First-principles data

According to HSE06 hybrid DFT, Nb substituting for Cu in cuprite cuprous oxide (remark: this charge state isn't settled) has a distance from the Nb atom to its nearest neighbour, O (charge -1) of 1.76 Å and a displacement of the Nb atom from the lattice site (charge -1) of 0.26 Å.